Computed values

baddeleyite-type hafnium oxide, Zr_Hf–Y_Hf center, charge +1, spin 1, about C1 symmetry, nucleus: O with 2 Hf at 2.15 to 2.17 Å and 1 Y at 2.37 Å, with the most spin by r2SCAN on HSE06 geometries -> ¹⁷O quadrupole coupling constant -12.0 MHz, local spin population from Voronoi analysis 0.684 electrons
diamond-cubic Ge in Fd-3m, As on Ge's site next to P on Ge's site, net spin 0 μB at charge +2 and 1 μB at charge +1 by DD-r2SCAN (remark: the pair isn't bound at some charges; such barriers missed their lab check, and real ones can be far lower) -> classical h⁺ capture barrier (CCD curve crossing, q_initial = +1) 0.03 eV
an O dangling bond (backed by one Si) with added F near the interface of SiO2 on Si(001), 4.0 Å into the amorphous SiO2 from interface 1 by HSE06 (remark: one site in one model; a lower structure may be missing; the passivant doesn't stay bonded at the defect; the defect moves or rebonds away from this site; this method missed its lab check) -> E_t − E_v (-1/-2), Si 0.55 eV
fully Cl-covered Si(111) (one terminal Cl per top Si), surface Cl atom (bonded to Si of the adsorbate; 3.0 Å above the adsorbate-free surface's top heavy atom) beside reacted Si2H6 (split into SiH3 (on Si) and ClH3Si (with Cl from the slab, with no bond to the surface)), 0.87 nm⁻² coverage by PBEsol ΔSCF on r2SCAN+rVV10 geometries (remark: its lab check passed, but had no case like this; other products may be lower) -> Cl 2p3/2 BE (vs. E_vac of the adsorbate-free surface, one-point calibration to experiment) 205.20 eV
regular Hf-O bond near the interface of an orthorhombic Hf0.5Zr0.5O2(100) film on amorphous Al2O3, 0.0 Å into the amorphous Al2O3 from interface 1, total charge 0, reaction: among the atoms of Hf-O + H2, a step that breaks Hf-O and H-H and forms Zr-H, Al-H and O-H by r2SCAN + harmonic transition-state theory (remark: one path at one site in one model; a more direct path may be much lower; more than one step, with one saddle converged; only H's modes are counted; no tunnelling; not checked against measurements) -> k_f,H/k_f,D at 125 °C 0.8, k_f,H/k_f,D at 400 °C 1.1, hydrogen/deuterium rate ratio of the back reaction at 125 °C 1.5, hydrogen/deuterium rate ratio of the back reaction at 400 °C 1.4
m-zirconia, C_O–C_O center, charge -1, spin 1/2, on the O site with 4 Zr at a mean 2.21 Å and the O site with 3 Zr at a mean 2.09 Å, about C1 symmetry, nucleus: O with 3 Zr at 2.03 to 2.16 Å, 2.99 Å from the atom with the most spin by HSE06 (remark: this charge is never the stable one) -> ¹⁷O A_iso -4.50 MHz, ¹⁷O dipolar hyperfine coupling T (A∥ = a_iso + 2T) -3.31 MHz, ¹⁷O quadrupole coupling constant -0.54 MHz, asymmetry parameter η 0.78, local spin population from Voronoi analysis 0.028 electrons, spin-up minus spin-down s occupation in the atom's PAW sphere 0.001 electrons
precursor complex in the gas-phase ligand metathesis of Nb(CH3)3Cl2 with Zn(C2H5)2 giving Nb(C2H5)(CH3)3Cl and Zn(C2H5)Cl, singlet state by PW6B95-D3(BJ)//ωB97X-D3(BJ) (remark: not checked against measurements) -> relative enthalpy at 298 K (vs. separated reactants) -24.7 kJ mol⁻¹
reaction Ni(CH2CHCH2)(Cp)* + H* → Ni(Cp)* + CH3CHCH2* on Ni/Si-terminated NiSi(111) precovered with 2.6 H per nm², A = 1.16 nm² by harmonic transition-state theory on optB88-vdW//rev-vdW-DF2 (remark: the same calculation in rev-vdW-DF2 missed its lab check on clean surfaces' barriers; the layer rearranges into a higher form than its reference, and a lower one may exist; the path may rise further; only an estimate, as no saddle converged; may be too fast, as any rise to the separated fragments isn't counted) -> 200 °C forward rate constant per site at unit coverages, log10(k/s⁻¹) 6.1, 300 °C forward rate constant per site at unit coverages, log10(k/s⁻¹) 7.2, 400 °C forward rate constant per site at unit coverages, log10(k/s⁻¹) 7.9
amorphous Ga-Zn oxide (Ga:Zn = 1:1), Ga atom (bonded to 5 O; 3.38 Å from the defect) at an O vacancy holding two H (charge 0; as two H on metals; the missing O was bonded to 2 Ga and 1 Zn; nearest metals Ga at 1.7 Å, Ga at 2.0 Å, Zn at 2.4 Å, Zn at 3.0 Å and Zn at 3.3 Å) by LAK on r2SCAN geometries (remark: such values missed their lab check; a learned potential made the glass) -> ⁷¹Ga quadrupolar coupling constant C_Q -19.2 MHz
hydroxylated β-Ga2O3(010) surface with 5.8 terminal and 5.8 bridging OH groups per nm², surface Ga atom (bonded to 5 O, and to F of the adsorbate; 1.9 Å below the adsorbate-free surface's top heavy atom; Ga-O 1.88 to 2.12 Å, Ga-adsorbate F 2.06 Å) beside intact adsorbed MoF6, 0.73 nm⁻² coverage by r2SCAN on r2SCAN+rVV10 geometries (remark: at best metastable, as a reacted form is lower; a bond of the surface opens) -> ground-state QTAIM charge of Ga 2.02 e, Q_Bader of Ga (final state, incl. core-hole charge) 2.44 e
gaseous NBr, name: nitrogen monobromide by binary-encounter-Bethe (BEB) theory on G0W0 levels//ωB97X-D3(BJ) (remark: this method missed its lab check) -> total electron ionization (EI) cross-section maximum 5.62 Å²
(2×2) reconstruction of clean GaAs(111)B, reaction Sb(CH3)3(g) → Sb(CH3)2* + CH3* (dissociative adsorption) at two atoms of one trimer (bare As and bare As), surface supercell of 1.66 nm² by r2SCAN+rVV10 (remark: other bonds change too) -> difference in zero-point energy between the product and the separated reactants (product minus reactants) 0.05 eV
TiSi2 in Cmcm, Ir migration by the vacancy mechanism, on Ti's site, paired with a vacancy of Ti, axes a < c < b by r2SCAN (remark: not checked against measurements) -> binding energy of the solute–vacancy pair (positive values mean binding) 0.15 eV
amorphous In-Ga oxide (In:Ga = 2:1), O atom (bonded to 2 In and 1 Ga; to 3 In and 1 Ga without the defect; 2.47 Å from the defect) at interstitial H (charge +1; as a hydroxyl; nearest metals In at 2.5 Å, In at 2.6 Å, In at 2.8 Å, Ga at 2.9 Å and In at 3.0 Å) by HSE06 on r2SCAN geometries (remark: such values missed their lab check; a learned potential made the glass; includes a lasting rearrangement of the glass) -> NQCC C_Q for ¹⁷O -3.15 MHz
non-crystalline GeSe, reaction Ge-Ge + H2O → Ge-OH + H-Ge of one molecule with one Ge-Ge bond, for one 2.47 Å bond taken as typical, between an attacked Ge with 2 Se and 2 Ge nearest neighbours and a leaving Ge with 2 Se and 2 Ge at 91°, 102° and 151° to the bond by r2SCAN+rVV10 (remark: not checked against measurements; a learned potential made the glass) -> relative energy ΔE of the reactant complex (free gas + empty glass = 0) -0.53 eV
wurtzite GaN in P63mc, Cd on Ga's site next to interstitial Li, charge +1, spin 1/2, about Cs symmetry, nucleus: Ga with 4 N at 1.92 to 2.00 Å and 1 Li at 2.41 Å, 5.25 Å from the atom with the most spin, mean of 2 alike by DD-PBE0 on HSE06 geometries (remark: the isotropic part lacks core polarization) -> Fermi contact term for ⁶⁹Ga -21.2 MHz, ⁶⁹Ga anisotropic hyperfine parameter b (A∥ = a + 2b) 2.17 MHz
HNMe2 adsorbed on bare tetragonal W2N(001), of the β-Mo2N type, non-dissociative adsorption, θ = 0.68 nm⁻² by vdW-DF2 (remark: the surface is metastable, as it has a lower form) -> shortest interfacial N-W bond, adsorbate N to substrate W 2.37 Å
H_i in a-SnO2, simulation cell of 156 atoms, sample ID 6 by HISS (remark: a learned potential made the glass; not checked against measurements) -> E_CBM − ε(+1/-1) for the lowest-energy site at each q (hydride only at q = -1) -0.88 eV, (+1/-1) charge transition level below the conduction band minimum, between the most stable site of each charge state -0.27 eV
hexagonal lanthanum oxide, V_O–Y_La center, charge -1, spin 1/2, on the O site with 6 La at a mean 2.73 Å, about C1 symmetry, nucleus: La with 7 O at 2.31 to 2.76 Å, 3.96 Å from the atom with the most spin by PBEsol on HSE06 geometries (remark: this charge is never the stable one; the defect's images may have set the spin's place) -> local spin population from Voronoi analysis 0.008 electrons
Mo(111) with subsurface interstitial H, H: 1.9 at./nm², strongest-binding site ≤ 2.15 Å deep by RPBE on rescaled rev-vdW-DF2 geometries (remark: the same calculation in rev-vdW-DF2 missed its lab check on pure metals) -> reaction energy ΔE for 1/2 H2(g) → absorbed H (ΔE < 0 exothermic) 0.62 eV, relative energy (on-surface hydrogen taken as zero) 1.10 eV
splitting of surface-bound SiHCl3 into adsorbed SiHCl2 and one chlorine adatom on the silicon-terminated (10-12) face of NbSi2 precovered with 5.2 iodine atoms per square nanometer, A = 1.53 nm² by r2SCAN+rVV10//rev-vdW-DF2 (remark: the same calculation in rev-vdW-DF2 missed its lab check on clean surfaces' barriers; the surface itself rearranges) -> transition-state energy relative to the adsorbed reactant 1.71 eV
a parallel bilayer of GaS in AbbA BccB stacking, at +4% biaxial strain, sites lettered from the bottom, anions in capitals by optB86b-vdW (remark: not checked against measurements) -> valence band edge E_v relative to the vacuum above the top surface -5.952 eV, conduction-band minimum (CBM) measured from the upper-surface vacuum level -4.700 eV
hydroxylated anatase TiO2(001) (4.7 terminal OH nm⁻²), reaction O-Ti(OMe)3* + H2O → O-Ti(OH)(OMe)2* + MeOH (co-reactant's ligand exchange; following O-H* + Ti(OMe)4 → O-Ti(OMe)3* + MeOH; the grafted Ti is bonded to one O and one OH of the surface), surface supercell of 1.28 nm² by r2SCAN+rVV10 -> zero-point energy correction to the adsorption energy before reaction 0.12 eV, zero-point energy correction to the reaction energy from the separated reactants to the separated products 0.10 eV
TiN (titanium nitride) in Fm-3m, #225, vacancy-assisted antimony migration, replacing nitrogen, with a nitrogen-site vacancy as its partner by r2SCAN (remark: this method missed its lab check) -> activation energy for diffusion with a frozen-in vacancy concentration 2.86 eV
gaseous Ga(vinyl), name: vinylgallium by G0W0@ωB97X-D3(BJ)//ωB97X-D3(BJ) (remark: not checked against measurements) -> BE of occupied level 8 (levels counted from the highest, degeneracies grouped) 25.8 eV, BE of occupied level 9 (levels counted from the highest, degeneracies grouped) 26.0 eV
polar o-ZrO2 with 6.25% of the cations replaced by Lu and 1.56% of the O sites left vacant as compensation, film orientation (001), biaxial strain -2%, one Zr30Lu2O63 SQS, switching path: uniform, via Pbcm, oxygen through the cation planes by PBEsol (remark: the same calculation in r2SCAN+rVV10 missed its lab check; real films switch at far lower fields) -> intrinsic coercive field from max. dE/dP along the path, forward switching 17.8 MV/cm, intrinsic switching field from the maximum slope of the energy path, backward 17.5 MV/cm
amorphous In-Ga-Zn oxide (In:Ga:Zn = 4:1:1), In atom (bonded to 6 O; to 5 O without the defect; 2.95 Å from the defect) at interstitial H (charge -1; as a hydroxyl; nearest metals Zn at 2.4 Å, In at 2.6 Å, In at 2.7 Å, In at 3.0 Å and In at 3.3 Å) by r2SCAN (remark: not checked against measurements; a learned potential made the glass; metals trap two of the electrons, and in HSE06 such forms are almost never as stable as charge +1; includes a lasting rearrangement of the glass; without the cell's charged background, about 0.2 eV higher per unit of positive charge; with the core hole its sign may differ) -> initial-state In 1s binding energy relative to the average for indium in the defect-free film 0.26 eV, In 1s BE shift (initial state only, same atom, defective minus pristine) 0.13 eV
amorphous indium gallium oxide with an atomic In:Ga ratio of 1:2, O atom (neighbours Ga at 1.93 Å (which has 4 O), In at 2.17 Å (5 O), In at 2.25 Å (5 O), In at 2.37 Å (6 O)), defect-free, melt-quenched sample 4, broadened by 1 eV, energy scale aligned to the experimental peak of ZnO by r2SCAN with a full core hole (remark: not checked against measurements; a learned potential made the glass) -> O K-edge absorption cross section at the 1st of 3 peaks 1.41 Mb, X-ray absorption cross-section σ at the 2nd of 3 O K-edge peaks 0.92 Mb, O K-edge XAS peak height (absolute cross section, 3rd of 3 peaks) 0.86 Mb
amorphous indium zinc oxide with an atomic In:Zn ratio of 1:2, O atom (bonded to 3 In and 1 Zn; to 2 In and 2 Zn without the defect; 3.05 Å from the defect) at an O vacancy holding one H (charge -1; as H on metal; the missing O was bonded to 4 Zn; nearest metals Zn at 1.6 Å, Zn at 1.6 Å, Zn at 1.8 Å, Zn at 2.1 Å and Zn at 3.3 Å) by r2SCAN (remark: such values missed their lab check; a learned potential made the glass; it may ionize in a larger cell; metals trap two of the electrons, and in HSE06 such forms are almost never as stable as charge +1; the sign means little, as η is near 1) -> NQCC C_Q for ¹⁷O -1.09 MHz, electric field gradient asymmetry parameter 0.95
hydroxylated wurtzite ZnO(0001) (5.6 bridging OH/nm²), surface O atom (bonded to 2 H and Zn; donating an H bond to O; 0.6 Å above the adsorbate-free surface's top heavy atom) beside intact adsorbed BCl3, 0.92 nm⁻² coverage by r2SCAN ΔSCF on r2SCAN+rVV10 geometries (remark: its lab check passed, but had no case like this; the slab has an unscreened polarization field; the slab's own field lowers the top's lines by roughly 0.2 eV against the substrate's; at best metastable, as a reacted form is lower; a bond of the surface opens) -> O 1s BE (vs. E_vac of the adsorbate-free surface, one-point calibration to experiment) 536.17 eV, oxygen 1s core-electron binding energy shift (ΔCEBE) from the same level in the substrate 2.89 eV, ΔBE_initial(O 1s) vs. substrate peak 1.00 eV
the aqueous oxidation of the Si-Sb bond of SiH2(OH)-SbH2 (a cluster model of antimony-doped silicon) by H2O2 with F⁻, 3 further explicit waters, etchant at 1 mol/L, its parts already together, multistep oxidation by B3LYP-D4/C-PCM (remark: this method missed its lab check) -> Gibbs energy change at 25 °C on going from the structure at the foot of the ωB97M-V barrier to the one at its top 67.8 kJ mol⁻¹
α-alumina in R-3c, #167, Cl_O–C_Al center, charge +1, spin 1/2, about C1 symmetry, nucleus: Cl with 3 Al at 2.13 to 2.27 Å and 1 C at 2.39 Å, part of the defect, 2.39 Å from the atom with the most spin by PBEsol on HSE06 geometries (remark: the isotropic part lacks core polarization; in a test radical the isotropic part was over 25% off the all-electron value) -> Fermi contact term for ³⁵Cl 60.8 MHz, anisotropic ³⁵Cl hyperfine parameter b (A∥ = a + 2b) 6.97 MHz